Calculations on vacancy-trapped helium in platinum (Pt) (space group Fm-3m, cubic) with RPBE on rescaled r²SCAN geometries (remark: not checked against measurements; run without spin, though r2SCAN would give the crystal moments) yield a log₁₀ c_v for 50% He trapping at 100 °C (c_v in vacancies per host atom) of -48.5, a log₁₀ c_v for 50% He trapping at 400 °C (c_v in vacancies per host atom) of -26.6 and a log₁₀ c_v for 50% He trapping at 800 °C (c_v in vacancies per host atom) of -16.4.

Calculations on O interstitial defect near the interface between SiO2 and the underlying Si3N4 (depth of 1.5 Å in amorphous Si3N4 from interface 2, 3 Si neighbor(s) in charge state +2, 2 Si neighbor(s) in charge state -2) with r²SCAN (remark: one site in one model; the defect moves or rebonds away from this site; its depth differs with its charge; the same calculation in HSE06 missed its lab check) yield a (0/-2) charge transition level above the VBM of amorphous Si3N4 of 1.27 eV.

With r²SCAN, we obtain for a Zn atom (bonded to 4 O; 3.95 Å from the defect) at interstitial H (charge +1; as a hydroxyl; nearest metals Zn at 2.4 Å, Zn at 2.4 Å, Zn at 2.6 Å, Ga at 2.7 Å and Zn at 2.7 Å) in Ga-Zn-O in the amorphous phase (Ga:Zn at. ratio 1:1) (remark: such values missed their lab check; a learned potential made the glass; includes a lasting rearrangement of the glass) a nuclear quadrupole coupling constant C_Q of ⁶⁷Zn of 24.4 MHz and an electric-field-gradient (EFG) asymmetry η of 0.65.

With rev-vdW-DF2, we obtain for the Rh_6 cluster on α-cristobalite SiO2(101) (4.9 NH2/nm²) (lowest-energy geometry found, no chemical reaction with the support) (remark: the same calculation in r2SCAN+rVV10 missed its lab check; may include a change of the surface itself; includes a change of depth between the clusters; rests on an intact structure that is metastable against reacting with the surface; the surface is metastable, as it has a lower form) an energy to split into supported clusters of 4 and 2 atoms of 1.83 eV.

Calculations on polar Pca2₁ HfO2 with cation-site fractions of 12.5% Y and 6.25% W (zero stress, single Hf26Y4W2O64 SQS, single domain, axis 1 ∥ long axis, axis 3 ∥ P (fluorite reference)) with LDA (remark: not checked against measurements) yield a 33 component of the piezoelectric strain tensor d of -3.1 pm/V, a 31 component of the piezoelectric strain tensor d of -2.6 pm/V, a 32 component of the piezoelectric strain tensor d of -1.9 pm/V, a 15 component of the piezoelectric strain tensor d of -2.2 pm/V, a 24 component of the piezoelectric strain tensor d of 7.9 pm/V and an effective thin-film piezoelectric constant d33,f, clamped in plane, along c of -4.57 pm/V.

With HISS, we obtain for V_C near the polar-face nitrided SiO2–4H-SiC interface (3.2 Å into the 4H-SiC from interface 2, the C face, (000-1), of 4H-SiC against nitrided SiO2, at a site bonded to 4 Si) (remark: one site in one model; shallow levels aren't counted; includes a wider rearrangement of the stack; the carrier is trapped on other atoms nearby; involves a charge that breaks a bond of the interface's own) a most stable defect charge state at the valence-band edge of 4H-SiC of 2 e and a q at E_F = E_CBM (4H-SiC) of -2 e.

With r²SCAN on HSE06 geometries, we obtain for Co_Zr in monoclinic zirconia (space group P21/c, monoclinic) (net charge -1, spin quantum number 2, approx. C1 local symmetry) a net unpaired spin on all cobalt atoms combined of 3.07 electrons, a net unpaired spin on all oxygen atoms combined of 0.90 electrons and a net unpaired spin on all zirconium atoms combined of 0.03 electrons.

Calculations on an extra Au atom in fluorosilicate glass (SiOF) with 7% F (mean over cells' lowest sites) with HSE06 on r²SCAN geometries (remark: not checked against measurements; the glass is a bond-switching model) yield a transition level ε(+/0) measured from the VBM of 4.07 eV and a transition level ε(0/-) measured from the VBM of 5.23 eV.

With r²SCAN ΔSCF on r²SCAN+rVV10 geometries, we obtain for an N atom (in C6H16NSi; bonded to 2 C and Si, and to Ga of the surface) of reacted SiH3(NiPr2) (split into C6H16NSi (on Ga and O) and H (on Ga)) on clean β-Ga2O3(010) surface (θ = 0.73 nm⁻²) (remark: not checked against measurements; the surface is metastable, as it has a lower form; other products may be lower) a N 1s core-electron binding energy shift (ΔCEBE) relative to N attached to 2 C and Si in an isolated SiH3(NiPr2) molecule of 0.83 eV, a ΔE_i of the N 1s level w.r.t. N bonded to 2 C and Si in gaseous SiH3(NiPr2) of 2.50 eV and a final-state relaxation contribution to the N 1s BE shift with respect to the N atom bonded to 2 C and Si in the gas-phase SiH3(NiPr2) molecule of -1.67 eV.

With r²SCAN-D4/SMD//B3LYP-D4, we obtain for the splitting of the silicon model compound Si(SiH3)(OH)2-SiH3 at the Si-Si bond by the HF2⁻ anion in water (associative attack at 1 molar etchant, with 4 more water molecules included explicitly) (remark: this method missed its lab check) a reactant-complex free energy at 25 °C, referenced to the free reactants of 3.5 kJ/mol, a Gibbs free energy of the first transition state (Si-F bond formation and H transfer) relative to the separated reactants at 25 °C of 38.4 kJ/mol, a free-energy difference at 25 °C (first intermediate, an adduct, minus separated reactants) of 23.0 kJ/mol, a Gibbs free energy change from the isolated reactants to the second transition state (involving 2 H transfers) at 25 °C of 31.2 kJ/mol, a ΔG of the second intermediate vs. separated reactants (adduct, 25 °C) of 30.0 kJ/mol and a relative Gibbs energy of transition state 3 (separated reactants = 0), Si–Si bond cleavage, 25 °C of 45.2 kJ/mol.

Calculations on cobalt (Co) (space group P63/mmc, hexagonal) (stretched along [2-1-10], otherwise unconstrained) with GGA-PBEsol yield a length of the most stretched Co–Co bond at 8.1% tensile strain of 2.656 angstrom, a length of the most stretched Co–Co bond at 8.8% tensile strain of 2.672 angstrom and a length of the most stretched Co–Co bond at 10% tensile strain of 2.703 angstrom.

Calculations on Rh(CH2CHCH2)(CO)/Rh(100) with r²SCAN+rVV10//rev-vdW-DF2 (remark: the same calculation in rev-vdW-DF2 missed its lab check) yield an E_form using solid Rh and CH4, H2O and H2 gases as references of 3.25 eV.

Calculations on a nearest-neighbor Va_Al–N_i pair in titanium trialuminide (Al3Ti) (space group I4/mmm, tetragonal) (D022-type structure, Al vacancy at 4d) with r²SCAN yield a relaxation volume V_rel calculated with a supercell of 256 lattice sites of 1.8 Å^3, a minimum interatomic distance between the defect atom and Al of 1.94 angstrom, a separation between the N defect and the vacancy center of 2.32 angstrom and a Bader net charge of the nitrogen atom forming the defect of -2.38 e.

Calculations on the gas-phase ligand exchange TaH2F3 + BH3 → TaH3F2 + BH2F with collision-limit rate theory on r²SCAN-D4//ωB97X-D3(BJ) (remark: not checked against measurements; no saddle was found, and the real rate may be far lower; the pair may be trapped as a complex) yield a common logarithm of an upper bound on the second-order rate coefficient in cm³ molecule⁻¹ s⁻¹ at 100 °C in the infinite-pressure limit of -12.7, a common logarithm of an upper bound on the second-order rate coefficient in cm³ molecule⁻¹ s⁻¹ at 200 °C in the infinite-pressure limit of -11.8, a common logarithm of an upper bound on the second-order rate coefficient in cm³ molecule⁻¹ s⁻¹ at 300 °C in the infinite-pressure limit of -11.2 and a common logarithm of an upper bound on the second-order rate coefficient in cm³ molecule⁻¹ s⁻¹ at 400 °C in the infinite-pressure limit of -10.8.

Calculations on Pb-doped CaTiO3 perovskite (2 Pb replacing Ca per 8 f.u.) (one SQS supercell relaxed to zero stress, P42mc symmetry) with r²SCAN+rVV10 (remark: not checked against measurements) yield an O weight at the valence band maximum (VBM) of 0.73, a Pb weight at the valence band maximum (VBM) of 0.23 and a Ti contribution to the conduction band minimum of 0.95.

With r²SCAN, we obtain for an O atom (bonded to 4 In; to 4 In and 1 Ga without the defect; 3.65 Å from the defect) at interstitial H (charge +1; as a hydroxyl; nearest metals In at 2.3 Å, In at 2.6 Å, In at 2.7 Å, In at 2.7 Å and Ga at 3.0 Å) in In-Ga-O in the amorphous phase (In:Ga at. ratio 2:1) (remark: not checked against measurements; a learned potential made the glass; without the cell's charged background, about 0.2 eV higher per unit of positive charge; with the core hole its sign may differ) an initial-state O 1s core-level binding energy shift relative to the O average in the defect-free film of -0.43 eV and an O 1s BE shift (initial state only, same atom, defective minus pristine) of 0.00 eV.

Calculations on the recoil ejection of Si2Br5 from the surface of initially clean asymmetric-dimer Si(100)-p(2×2) with Br added to a coverage of 13.5 × 10¹⁴ atoms/cm² (recoil group: whole Si2Br5, direction: outward normal, surface attachment: 1 Si-Si bond, depth of group's Si below highest atom: 3.48 Å, cell: 1.18 nm², temperature: 0 K) with r²SCAN (remark: this method missed its lab check on differences between elements' cohesive energies) yield a ΔE for removal of neutral Si2Br5 to infinity (all atoms frozen) of 2.25 eV.

With HSE, we obtain for a nearest-neighbor O_i–W_Hf pair in m-hafnium oxide (charge -1, spin 1/2, about C1 symmetry, nucleus: W with 8 O at 1.96 to 2.33 Å, part of the defect and with the most spin) (remark: transition-metal guests' couplings missed their lab check; much of the isotropic part may be the PAW potential's error; the PAW potential made test molecules' isotropic parts too large; the orbital term is left out, and may be large; the isotropic part lacks core polarization; in a test radical the isotropic part was over 25% off the all-electron value) a ¹⁸³W isotropic hyperfine coupling constant of -162 MHz.

Calculations on Mn on Al's site in Al8SbAs7 (space group F-43m) (an ordered alloy, on the 16e site with 3 As + 1 Sb neighbours at a mean 2.49 Å, with the pure elements as reservoirs) with r²SCAN with HSE06 band edges (remark: not checked against measurements) yield an energy of defect formation with the Fermi level at the gap centre of 1.02 eV and a preferred defect charge q with the electron chemical potential at mid-gap of 0.00 e.

Calculations on the third intermediate in the aqueous cleavage of the Si-N bond of Si(NH2)2(OH)-N(SiH3)2 (a cluster model of silicon nitride) by H2F3⁻ (3 further explicit waters, etchant at 1 mol/L, associative path; at this point: adduct) with B3LYP-D4/C-PCM yield a length of the Si–N bond to the leaving group of 1.823 angstrom.

Calculations on an O vacancy with added 2 H (charge +2; 5.9 Å into the amorphous InGa3Zn2O8 from the interface; nearest its centre are H at 1.0 Å, O at 1.7 Å and H at 1.8 Å) in a stack of amorphous HfO2 on amorphous InGa3Zn2O8 with PBEsol on HSE06 geometries (remark: atoms' shifts narrowly missed their lab check; one small model of the interface; includes a wider rearrangement of the stack; atoms move off their sites; the passivant doesn't stay bonded at the defect) yield a defect-induced initial-state O 1s core-level shift for one atom 1.7 Å from the defect center of 2.16 eV, a defect-induced initial-state O 1s core-level shift for one atom 2.0 Å from the defect center of 0.05 eV, a defect-induced initial-state Ga 2p core-level shift for one atom 2.2 Å from the defect center of 0.33 eV, a defect-induced initial-state Ga 2p core-level shift for one atom 2.4 Å from the defect center of 0.64 eV, a defect-induced initial-state O 1s core-level shift for one atom 2.5 Å from the defect center of 1.30 eV and a defect-induced initial-state Ga 2p core-level shift for one atom 2.8 Å from the defect center of 0.69 eV.

Calculations on an O atom (bonded to 3 In and 1 Ga; 2.66 Å from the defect) at an O vacancy with one H 2.8 Å away (charge -1; as H on metal; the missing O was bonded to 3 In; the metals nearest to the vacant site are In at 1.6 Å, In at 1.8 Å, In at 2.3 Å, In at 3.2 Å and Ga at 3.6 Å) in amorphous phase of In-Ga-Zn-O with 3:1:1 cation stoichiometry with r²SCAN (remark: such values missed their lab check; a learned potential made the glass; it may ionize in a larger cell; metals trap two of the electrons, and in HSE06 such forms are almost never as stable as charge +1) yield a ¹⁷O C_Q of 2.52 MHz and an electric-field-gradient (EFG) asymmetry η of 0.52.

Calculations on gaseous Pd(NH2)(hfac) (name: amido(hexafluoroacetylacetonato)palladium) with r²SCAN-D4//ωB97X-D3(BJ) (remark: not checked against measurements) yield a vertical ionization potential of 8.77 eV, an adiabatic ionization energy of 8.06 eV, an EA_v of 1.83 eV, an electron affinity E(optimized neutral) − E(optimized anion) of 2.26 eV and a vertical detachment energy of the anion of 2.84 eV.

With HSE, we obtain for Cr_Al in rhombohedral perovskite lanthanum aluminate (total magnetic moment 2 μB for q = +1 and 3 μB for q = 0) an offset ΔQ of the potential energy curve minima for charge states +1 and 0 of 1.70 amu^½ Å and a maximum atomic displacement between charge states +1 and 0 of 0.09 angstrom.

Calculations on NH2NH adsorbed on Ru(10-15) already carrying 8.9 O adatoms per square nanometre (lateral cell area: 1.35 nm²) with r²SCAN+rVV10//rev-vdW-DF2 (remark: the same calculation in rev-vdW-DF2 missed its lab check on clean surfaces; the layer rearranges into a higher form than its reference, and a lower one may exist; the search may have missed a lower arrangement of the layer) yield a formation energy referenced to gas-phase NH3 and H2 of 0.61 eV and a change in adsorption energy relative to the clean surface (positive = weaker binding) of 0.67 eV.

With HSE, we obtain for an extra carbon atom in an interstitial position near the Al2O3/SiC(0001) boundary (4H polytype) (3.1 Å into the amorphous Al2O3 from interface 1, the Si face, (0001), of 4H-SiC against Al2O3, bonded to 1 Al + 2 O at charge +2, bonded to 4 Al at charge -4, Fermi level at the VBM of 4H-SiC, against graphite) (remark: one site in one model; includes a wider rearrangement of the stack; its depth differs with its charge; not checked against measurements) a defect formation energy in charge state -2 of 7.88 eV.

With r²SCAN on HSE06 geometries, we obtain for a nearest-neighbor Zr_Al–La_Al pair in α-alumina (charge 0, spin 1/2, about C3 symmetry, nucleus: O with 3 Al at 1.83 to 1.98 Å and 1 Zr at 2.08 Å, 2.08 Å from the atom with the most spin, mean of 3 alike) an oxygen-17 quadrupole coupling constant (QCC) of 2.65 MHz and an integrated spin magnetization in the atom's Voronoi volume of 0.032 electrons.

With rev-vdW-DF2, we obtain for an ordered monolayer of the phosphonic acid C12H27O3P (R-PO(OH)2 → RPO3H* + H*, R = dodecyl, H* on a surface anion) on clean wurtzite ZnO(10-10) slab (remark: not checked against measurements; a small difference, which magnifies errors; at one density or more, a proton has passed between the heads, so the equation gives their average form) a differential reaction energy per molecule from 2.98 to 3.98 molecules/nm² (negative = favorable) of -2.9 eV.

With RPBE//r²SCAN+rVV10, we obtain for the ligand transfer O* + Hhfac → O-H* + hfac*, which hands hfac to a top Ti atom (originally bonded to 5 O) on (110)-oriented rutile TiO2 with a bare surface (A = 1.15 nm² per surface cell) (remark: not checked against measurements; sensitive to the slab's thickness) an adsorption energy of the reactant in the initial state, negative when bound of 0.55 eV, a reaction energy referenced to the separated reactants of 0.27 eV and a ΔE_rxn from separated reactants to product, lowest-energy surface structure found of -0.10 eV.

With harmonic transition-state theory on optB88-vdW//rev-vdW-DF2, we obtain for the decomposition of surface-bound CH4 to surface-bound CH3 and H on Si-terminated CoSi2(111) bearing a CH3 precoverage of 5.4 per nm² (lateral cell area: 1.12 nm²) (remark: the same calculation in rev-vdW-DF2 missed its lab check on clean surfaces' barriers; the surface itself rearranges) a log10 k_fwd (s⁻¹) at 200 °C of -4.3, a log10 k_fwd (s⁻¹) at 300 °C of -1.8, a log10 k_fwd (s⁻¹) at 400 °C of 0.0 and a log10(reaction probability per collision from the gas) at 300 °C, site blocking by the layer ignored of -12.8.

Calculations on a nearest-neighbor Va_Si–Sn_Ge pair in zincblende Si0.5Ge0.5 (an ordered alloy, charge -1, spin 1/2, about Cs symmetry, nucleus: Si with 4 Ge at 2.39 to 2.41 Å, 2.41 Å from the atom with the most spin, mean of 2 alike) with PBEsol on HSE06 geometries (remark: sensitive to the k-mesh) yield an integrated spin magnetization in the atom's Voronoi volume of 0.030 electrons.

With RPBE, we obtain for a single adsorbed platinum atom on (111)-oriented copper strained 3% in biaxial tension (remark: the same calculation in r2SCAN+rVV10 missed its lab check on metal adatoms) an E_ads (vs. isolated atom, negative = bound) of -3.857 eV.